[DFT (LDA)] BaSrO4 (Cmmm), -0.5% biaxial strain in the (100) plane: energy relative to the unstrained cell = 0.462 meV/atom, mean in-plane stress, positive in tension = -1.057 GPa
[PET-OMat-S (machine-learned potential)] rock-salt scandium(III) nitride (Fm-3m, No. 225), +1.5% biaxial strain in the (110) plane: energy relative to the unstrained cell = 7.080 meV/atom, mean in-plane stress, positive in tension = 6.433 GPa
[r²SCAN+SOC] orthorhombic Al3GaC2O2 (Fmm2, No. 42), -0.8% uniaxial strain along [010]: energy relative to the unstrained cell = 0.544 meV/atom, uniaxial stress, positive in tension = -1.916 GPa
[DFT-PBEsol] tetragonal Al2PSb (P-4m2, No. 115), -1% biaxial strain in the (110) plane: energy relative to the unstrained cell = 1.610 meV/atom, mean in-plane stress, positive in tension = -1.038 GPa
[DFT-PBEsol] monoclinic Ba2LaBiO6 (C2/m, No. 12), -1.5% uniaxial strain along [010]: energy relative to the unstrained cell = 1.530 meV/atom, uniaxial stress, positive in tension = -1.957 GPa
[Hartree-Fock] trigonal RbK5P2 (P3m1, No. 156), +0.75% biaxial strain in the (0001) plane: energy relative to the unstrained cell = 0.473 meV/atom, mean in-plane stress, positive in tension = 0.251 GPa
[DFT-PBEsol] tetragonal AgBiOTe (P4/nmm, No. 129), +2.25% shear strain between [001] and [110]: energy relative to the unstrained cell = 1.137 meV/atom, shear stress = 0.796 GPa, density of states within about 0.2 eV of the Fermi level = 0.056 states/eV per atom
[DFT-HSE06] Sr4NiPtCu2P4 (Imm2), +2% biaxial strain in the (001) plane, other dimensions held: energy relative to the unstrained cell = 8.788 meV/atom, mean in-plane stress, positive in tension = 3.240 GPa